Calculated properties

One impact of a neutral 50 eV Ar atom on p(2×2) asymmetric-dimer model of clean Si(100) (incident at 0° to the surface normal, trajectory 1.31 Å and 0.90 Å from two Si atoms at depths of 0.7 Å and 1.4 Å below the top respectively, 0 K slab) was studied in r²SCAN molecular dynamics (remark: not checked against measurements; the slab is thin for this impact; not converged with the k-mesh; one trajectory, not a mean), where its number of slab bonds broken and not re-formed between the remaining atoms after relaxation equals 15 and its number of new slab bonds among the atoms that stay, after relaxing equals 25. One impact of a neutral 5 eV H atom on reconstructed clean β-Si$_{3}$N$_{4}$(0001) (impacting along the normal, with in-plane distances of 1.78 Å from N (0.8 Å below the surface top) and 0.46 Å from Si (1.9 Å below the surface top), at 0 K) was studied in r²SCAN molecular dynamics (remark: not checked against measurements; one trajectory, not a mean), where its final number of broken substrate bonds equals 0.00.